Task: estimate the HISS result for interstitial O near the a-SiO2/a-InGaZnO4 interface in structure model 2 (defect bonded to 2 In and 1 Zn at q = +2 and to 2 In and 1 Zn at q = -2, located in amorphous InGaZnO4 4.0 Å from interface 2) (remark: one site in one model; the defect moves or rebonds away from this site; the same calculation in HSE06 missed its lab check).
Answer: (+1/0) charge transition level above the a-InGaZnO4 VBM 1.67 eV

Task: estimate the HISS result for an O vacancy with added NH near the interface of amorphous Al2O3 on amorphous InGaZnO4 (0.2 Å into the amorphous InGaZnO4 from interface 1) (remark: one site in one model; the passivant doesn't stay bonded at the defect; includes a wider rearrangement of the stack; an unsure charge correction; the same calculation in HSE06 missed its lab check).
Answer: (+6/+5) charge transition level above the a-InGaZnO4 VBM 1.74 eV